Calculated properties

With ωB97M-V//r²SCAN+rVV10, we obtain for the reaction O-AlMeCl* + OH → O-AlCl(OH)* + Me (ligand's substitution by a radical; following O-H* + AlMe2Cl → O-AlMeCl* + CH4; the grafted Al is bonded to one O and one OH of the surface) on alpha-cristobalite SiO2 (101) surface, single silanol coverage 4.9 /nm² (in-plane supercell area 1.63 nm²) (remark: not checked against measurements; a barrierless path may exist; the saddle may be that of another motion) a transition-state energy (relative to the separated reactants) of -1.23 eV and a reverse barrier (from the adsorbed products) of 0.76 eV.